Simulation summary

PBE run on Ge1 O2, (001)-oriented film, ~9 Å thick finished: conduction band minimum below the vacuum level = 6.14 eV